First-principles data

A vacancy of O next to interstitial H in HfSiO4 in I41/amd (charge +1, Cs symmetry, local vibrational mode: the highest of 2, mainly a stretch of Si-H) was studied in PBEsol at r2SCAN's lattice (remark: the H fills the vacancy; rough, as the stretch pulls hard on its neighbours), where its harmonic frequency ω equals 1972 cm^-1.

An oxygen–titanium divacancy in rutile titanium dioxide in P42/mnm, #136 (charge -1, spin 1/2, about C1 symmetry, nucleus: Ti with 6 O at 1.88 to 2.01 Å, 2.01 Å from the atom with the most spin) was studied in r2SCAN on HSE06 geometries (remark: this charge is never the stable one), where its e²qQ/h of ⁴⁷Ti equals 17.5 MHz and its Voronoi atomic spin population ρ equals -0.032 electrons.